We ran DFT-LDA on orthorhombic Cu$_{2}$SiTe$_{3}$ (space group Imm2) and found that its density of states within about 0.2 eV of the Fermi level is 0.136 states/eV per atom.

When cubic MgCoIrSn (space group F-43m) (+1.5% biaxial strain in the (110) plane) is calculated with vdW-DF-cx, the density of states within about 0.2 eV of the Fermi level is 0.513 states/eV per atom, the mean Fermi velocity is 3.559 10⁵ m/s, the spin polarisation near the Fermi level is 32.15 % and the largest spin moment on one atom is 0.289 μB.

We ran r2SCAN meta-GGA on La2YO2 (space group I4/mmm) (+3.6% uniaxial strain along [100]) and found that its density of states within about 0.2 eV of the Fermi level is 1.069 states/eV per atom, its energy relative to the unstrained cell is 8.603 meV/atom and its uniaxial stress, positive in tension is 2.606 GPa.

When Co7Ni3 (space group C2/m) is calculated with GGA-PBEsol, the density of states within about 0.2 eV of the Fermi level is 1.054 states/eV per atom, the spin polarisation near the Fermi level is -70.05 % and the largest spin moment on one atom is 1.655 μB.

We ran r2SCAN meta-GGA on cubic IrN (space group F-43m) and found that its density of states within about 0.2 eV of the Fermi level is 0.605 states/eV per atom and its mean Fermi velocity is 5.769 10⁵ m/s.

We ran SCAN on cubic ZrRuCoGe (space group F-43m) and found that its density of states within about 0.2 eV of the Fermi level is 0.320 states/eV per atom, its mean Fermi velocity is 3.976 10⁵ m/s, its spin polarisation near the Fermi level is 98.62 % and its largest spin moment on one atom is 1.212 μB.

We ran MN12-L on Mg4Pt2Ag (space group R-3m) and found that its density of states within about 0.2 eV of the Fermi level is 0.348 states/eV per atom.

We ran DFT-LDA on monoclinic TiTa$_{2}$Se$_{4}$ (space group C2/m) and found that its density of states within about 0.2 eV of the Fermi level is 0.644 states/eV per atom, its spin polarisation near the Fermi level is 12.89 % and its largest spin moment on one atom is 0.574 μB.

When trigonal Ta$_{4}$Mo$_{2}$C$_{3}$ (space group P3m1) is calculated with HSE06 hybrid DFT, the density of states within about 0.2 eV of the Fermi level is 0.248 states/eV per atom, the shear modulus (Hill average) is 159.0 GPa, the Young's modulus (Hill average) is 402.3 GPa, the elastic constant C11 is 526.9 GPa, the elastic constant C12 is 161.6 GPa and the elastic constant C13 is 164.0 GPa.

We ran mBEEF on tetragonal VAg$_{3}$ (space group I4/mmm) (remark: not the ground state) and found that its density of states within about 0.2 eV of the Fermi level is 0.554 states/eV per atom, its mean Fermi velocity is 4.513 10⁵ m/s, its spin polarisation near the Fermi level is 14.67 % and its largest spin moment on one atom is 2.495 μB.

When Sr2AuGa (space group Amm2) is calculated with GGA-PBEsol, the density of states within about 0.2 eV of the Fermi level is 0.801 states/eV per atom, the mean Fermi velocity is 3.859 10⁵ m/s, the shear modulus (Hill average) is 11.87 GPa, the Young's modulus (Hill average) is 31.96 GPa, the Poisson's ratio (Hill average) is 0.347 and the longitudinal speed of sound in a polycrystal is 2.850 km/s.

When tetragonal HfPdAg (space group I4mm) (+1% uniaxial strain along [110], other dimensions held) is calculated with GGA-PBEsol, the density of states within about 0.2 eV of the Fermi level is 0.375 states/eV per atom, the mean Fermi velocity is 5.266 10⁵ m/s, the energy relative to the unstrained cell is 1.479 meV/atom and the uniaxial stress, positive in tension is 2.836 GPa.